Calculated properties

We ran HISS on the O_3≡Ge• center near the Ge(001)/nitrided GeO2 interface (5.1 Å into the amorphous GeO2 from interface 1) (remark: one site in one model; shallow levels aren't counted; the defect moves or rebonds away from this site) and found that its thermodynamically stable charge state with the Fermi level at the Ge valence band maximum is 1 e and its charge state of lowest formation energy at the Ge conduction band minimum is -1 e.
We ran HISS on a Ge dangling bond (backed by three Ge) with N in place of the Ge near the interface of Al2O3 on Ge(001) (0.5 Å into the Ge from interface 2, the lower (001) face of Ge against Al2O3) (remark: one site in one model; shallow levels aren't counted) and found that its thermodynamically stable charge state with the Fermi level at the Ge valence band maximum is 0.00 e and its charge state of lowest formation energy at the Ge conduction band minimum is -1 e.